Simulation summary

Crystal & Space group & Functional & Result \\
\hline
Mg3Y & Pm-3m, #221 & DFT-HSE06 & mean atomic volume 25.5 Å3/atom \\
Ba2SrAu & P4/mmm, #123 & AM05 & density of states N(E) averaged over approximately E_F ± 0.2 eV 1.009 states/eV per atom; mean Fermi speed 3.190 10⁵ m/s \\